crystal  space group  system  method  N(E) within ~0.2 eV of EF [states/eV per atom]
Cu6ZnGe  P-6m2, no. 187  uniaxial strain ∥ [0001]: +2%, transverse dimensions constant  LDA  0.299